Within r2SCAN+rVV10, Y9RhTe8 (R-3, no. 148) is found to have a net magnetic moment of 0.00 μB per atom.
Within HSE06, Y15CdIn15SiO48 (P1, no. 1) is found to have a net magnetic moment of 0.00 μB per atom.